## amorphous In-Ga-Zn oxide (In:Ga:Zn = 1:4:1), Zn atom (neighbours O at 1.94, 2.02, 2.03 and 2.04 Å; nearest metal In at 3.03 Å; 2.08 Å from the defect) at an O vacancy holding one H (charge 0; as H on metal; the missing O was bonded to 2 Ga and 1 Zn; nearest metals Ga at 1.8 Å, Ga at 1.9 Å, Zn at 2.1 Å, Zn at 3.5 Å and In at 3.7 Å)
HSE06 on r2SCAN geometries results
remark: a learned potential made the glass; it may ionize in a larger cell; this form is never the stable one in HSE06
atomic s spin population ρs in the PAW sphere: 0.008 electrons
on-site p spin magnetisation within the PAW radius: 0.011 electrons
net spin of d character in the atom's projector augmented-wave sphere: 0.009 electrons

## a-InZnO (In:Zn = 1:1), O atom (neighbours Zn at 1.92 Å (which has 4 O), In at 2.10 Å (5 O), In at 2.25 Å (7 O)), defect-free, quenched sample 7, 1 eV broadening, energy scale calibrated to ZnO's measured peak
LAK with a full core hole on r2SCAN geometries results
remark: such values missed their lab check; a learned potential made the glass
O K-edge absorption threshold (taken at a cross-section of 0.25 Mb): 530.71 eV
center of mass of the O K-edge XAS spectrum between 528 and 548 eV: 538.39 eV
oxygen K-edge absorption peak energy (1st of 4 peaks): 532.3 eV
E_peak (O K-edge XAS, 2nd of 4 peaks): 536.3 eV
O K-edge XAS peak energy E_peak (3rd of 4): 541.6 eV
O K-edge XANES peak energy (peak 4 of 4): 546.8 eV

## bare Pt(111) substrate, ordered monolayer of the alkyne C20H38 (R-C≡CH → RCC* + ½ H2, R = octadecyl), 5 molecules per nm², 1 per cell
rev-vdW-DF2 results
remark: this kind of calculation missed its lab check
film thickness from the topmost atom of the uncoated substrate to the topmost atom of the monolayer, ignoring hydrogen: 21.1 Å

## SiO₂ on (001) silicon under 1.5% in-plane biaxial compression, Si atom (bonded to 4 O at 1.53 to 1.68 Å; 1.5 Å from the defect's centre; 4.0 Å into the amorphous SiO2 from the interface) at an O dangling bond (backed by one Si) (charge -1; 5.4 Å into the amorphous SiO2 from the interface) in a stack
HSE06 ΔSCF results
remark: atoms' shifts narrowly missed their lab check; one small model of the interface; the frozen core made Si's shifts 12% too large in test molecules; includes this model's interface dipole
Si 2p binding energy shift with respect to the average in the interior of defect-free silicon: 1.02 eV

## reaction Ru(C6H6)(chd)* → Ru(cyclo[CH2CHCHCHCHCH])(C6H6)* + H* on Al-terminated RuAl(100) precovered with 6.2 CH3 per nm², 1.61 nm² cell, chd: 1,3-cyclohexadiene
RPBE//rev-vdW-DF2 results
remark: the reactant is unbound in this method, so this means little
barrier height from the adsorbed reactant to the transition state: 0.95 eV

## cubic Y₂O₃, Ge on the Y site paired with Ca on the Y site (Ge(Y)–Ca(Y)), charge +1, spin 1/2, on the Y site with 6 O at a mean 2.28 Å and the Y site with 6 O at a mean 2.28 Å, about C1 symmetry, nucleus: Y with 6 O at 2.19 to 2.43 Å, 2.29 Å from the atom with the most spin
r2SCAN on HSE06 geometries results
remark: the isotropic part lacks core polarization
isotropic hyperfine constant a of yttrium-89: 6.72 MHz
anisotropic ⁸⁹Y hyperfine parameter b (A∥ = a + 2b): 0.17 MHz

## a single Sn adatom at a B step (with a triangular microfacet) of Ti(0001)
transition-state theory on RPBE with PBEsol's prefactor results
remark: the same calculation in r2SCAN+rVV10 missed its lab check on barriers; the adatom is metastable, as it's lower once it enters or rearranges the surface
hop frequency per pathway along the bottom of the step at 25 °C: 2.3e+10 s⁻¹
hop frequency per pathway along the bottom of the step at 100 °C: 5.6e+10 s⁻¹

## chlorine interstitial (Cl_i) in amorphous Ga-Zn oxide with Ga:Zn = 1:5, at a site where it rests at charge -1 as a chloride ion, with Cl bonded to Zn at 2.38 Å, Zn at 2.41 Å, Zn at 2.67 Å, Fermi level at the conduction band minimum, against ½Cl2
DD-PBE0 results
remark: a learned potential made the glass; not checked against measurements; one site in one model; includes a lasting rearrangement of the glass
E_form, charge state -1: -2.40 eV

## Si₃H₈* → SiH₃SiH₂SiH₂* + H* step on Si-terminated t-WSi₂(112) at a CH₃ precoverage of 4.8 nm⁻², 1.24 nm² cell
RPBE//rev-vdW-DF2 results
reverse Ea relative to isolated adsorbed products: 0.50 eV
transition-state energy relative to the gas-phase reactant: 1.64 eV
ΔEa,app (covered − clean), with gas-phase reference states: 0.94 eV

## an O vacancy with 2 N in place of 2 O beside it near the interface of monoclinic HfO2(001) on amorphous SiO2, 0.2 Å into the monoclinic HfO2 from interface 1
HSE06 results
remark: one site in one model; involves a charge at which two N have bonded as N2 or its anion; the defect moves or rebonds away from this site; includes a wider rearrangement of the stack; this method missed its lab check
E(+2/0) − Ev, m-HfO₂: 2.69 eV

## monoclinic ZrO2 in P21/c, Sr on Zr's site next to Ta on Zr's site, charge -2, spin 1/2, about C1 symmetry, nucleus: O with 1 Ta at 2.04 Å and 2 Zr at 2.09 to 2.15 Å, 2.04 Å from the atom with the most spin
PBEsol on HSE06 geometries results
isotropic ¹⁷O hyperfine constant A_iso: 3.29 MHz
anisotropic ¹⁷O hyperfine coupling constant b (A∥ = a + 2b): -2.13 MHz
¹⁷O quadrupolar coupling constant CQ: -1.63 MHz
net spin within the atom's Voronoi cell: 0.030 electrons

## amorphous In-Ga-Zn oxide (In:Ga:Zn = 2:1:3), O atom (bonded to 2 In and 2 Zn at 1.93 to 2.25 Å), defect-free, quenched sample 6
r²SCAN results
remark: such values missed their lab check; a learned potential made the glass; the sign means little, as η is near 1
NQCC C_Q for ¹⁷O: -2.37 MHz
asymmetry parameter of the nuclear quadrupole interaction: 0.94